Computed values

| crystal | case | method | remark | result |
|---|---|---|---|---|
| elementary step BHN(C(CH3)(NCH3))(CH3)* → BN(C(CH3)(NCH3))(CH3)* + H* on the (10-15) surface of ruthenium | - | harmonic transition-state theory on rev-vdW-DF2 | this method missed its lab check on barriers; a bond is so stretched that an adsorbate may be little more than its pieces | 200 °C forward rate constant, log10(k/s⁻¹) 12.5; 300 °C forward rate constant, log10(k/s⁻¹) 12.4; 400 °C forward rate constant, log10(k/s⁻¹) 12.4 |
| breakup of surface-bound Ir(C2H4) into surface-bound Ir and C2H4 fragments on (111)-oriented iridium predosed with zinc to a surface density of 9.7 atoms/nm² | 1.03 nm² cell | harmonic transition-state theory on r2SCAN+rVV10//rev-vdW-DF2 | the same calculation in rev-vdW-DF2 missed its lab check on clean surfaces' barriers; the surface itself rearranges; only an estimate, as no saddle converged | 200 °C forward rate constant, log10(k/s⁻¹) -6.2; 300 °C forward rate constant, log10(k/s⁻¹) -2.9; 400 °C forward rate constant, log10(k/s⁻¹) -0.6; log10 of the site-normalized backward rate constant in s⁻¹ at unit coverages, 300 °C 6.6 |